Calculated properties

| Crystal | Space group | System | Functional | Remark | Result |
|---|---|---|---|---|---|
| CsLaPb2O6 | P4/mmm | - | SevenNet-0 (machine-learned potential) | - | bulk modulus B 104 GPa |
| C7H5P | Pc | under uniaxial strain of +1% in the [010] direction, other dimensions fixed | r²SCAN+D3(BJ) | doubtful | direction-averaged hole mass m_h (harmonic mean) 2.540 m₀ |
| HfTi4N5 | I4/mmm | +1.5% axial strain in the [110] direction | DFT-PBEsol | - | DOS within ~0.2 eV of E_F 0.414 states/eV per atom; strain energy E_s 3.823 meV/atom; σ (uniaxial, tension positive) 7.929 GPa |
| Co2Al3 | I4/mmm | at 3 gigapascals | DFT (LDA) | - | calculated VBM–CBM gap 0.0 eV |